Simulation summary

Q: What does r2SCAN+rVV10 give for anatase TiO2 with 1 Ca for Ti and 2 interstitial H in 8 formula units (lowest arrangement found, stress-free, space group P1, the ideal anatase cell's axes a ≤ b) (remark: not checked against measurements)?
A: The lattice parameter a is 3.728 angstrom, the cell parameter along the b axis is 3.810 angstrom, the cell length c is 10.240 angstrom, the V<sub>cell</sub>/Z is 36.36 Å3 and the max(abs(α − 90°), abs(β − 90°), abs(γ − 90°)) is 0.5 °.